AlN, complex of B replacing Al and a N self-interstitial (B_Al–N_i), charge +2, spin 1/2, about Cs symmetry, nucleus: Al with 4 N at 1.85 to 2.09 Å, 2.98 Å from the atom with the most spin, mean of 2 alike | DD-PBE0 on HSE06 geometries | ²⁷Al quadrupolar coupling constant 13.2 MHz | atomic spin population (Voronoi partitioning) 0.021 electrons
α-Al2O3 in R-3c, Ga on Al's site next to a vacancy of Al, charge -1, spin 1, about C1 symmetry, nucleus: Al with 6 O at 1.89 to 1.94 Å, part of the defect, 3.74 Å from the atom with the most spin | PBEsol on HSE06 geometries | ²⁷Al quadrupolar coupling constant 3.75 MHz | atomic spin population (Voronoi partitioning) 0.000 electrons